DFT results

| Crystal | Functional | Remark | Work of separation [J/m²] |
|---|---|---|---|
| cubic ScF$_3$ (100) with a tetragonal FePt (001) overlayer | r2SCAN+rVV10 | this method failed a lab check: work of separation | 0.926 |